First-principles data

| Compound | Space group | System | Method | Remark | Result |
|---|---|---|---|---|---|
| lithium copper aluminum sulfide (LiCuAl2S4) | #115 | P_S defect | r2SCAN, against HSE06's band edges | - | acceptor transition level of the dopant relative to the valence-band maximum 1.22 eV; deepest defect level measured from the nearest band edge 1.22 eV |
| thallium neodymium sulfide (TlNdS2) | #166 | - | HSE | 4f levels left out | calculated min. direct gap 3.01 eV; bandgap calculated with spin–orbit coupling (SOC) 2.15 eV |
| Bi2SeS2 | #166 | - | HSE06+D3 | - | net magnetic moment μ 0.0 Bohr magnetons per atom |
| samarium titanium germanide (SmTiGe) | #129 | - | r²SCAN | - | E_form -0.8 eV per atom |
| Na2V(PO4)2 | P-3 | - | r2SCAN+U | - | incompressibility 63 GPa |
| RbSc12In11Ta4Se36 | #187 | - | r2SCAN+rVV10 | - | V/N 28 Å3/atom |
| niobium nitride (Nb12N13) | #12 | - | r²SCAN | - | density ρ 7.88 g/cm3; energy above the convex hull of competing phases -9 meV per atom; cohesive energy (E_coh) 6.90 eV per atom; DOS at EF 0.19 per eV per atom |
| magnesium niobium nitride (MgNb35N18) | #8 | - | r²SCAN | - | V/N 13 Å3/atom |
| Sr2Nb2SiO7 | #29 | - | HSE | - | calculated min. direct gap 2.02 eV |
| thallium lead oxide (Tl2Pb2O3) | #166 | - | HSE | - | HSE06 energy gap of a single layer in vacuum 0.65 eV |
| Fe9Co17Al6 | Fm-3m | - | r²SCAN | - | G 121 GPa; elastic modulus 302 GPa |
| Na3Ge3TaSi2O14 | P321 | - | r²SCAN | - | incompressibility 64 GPa |
| gold indium antimonide (Au4In3Sb3) | #156 | - | r²SCAN | - | E_form -0.1 eV per atom |
| Li2H4TeO6 | #1 | - | r2SCAN+D4 | - | net magnetic moment μ 0.0 Bohr magnetons per atom |
| Pb(CO3)2 | #148 | - | r²SCAN | - | V/N 13 Å3/atom |
| Hf3As3Te | I-43m | - | r²SCAN | - | V/N 23 Å3/atom |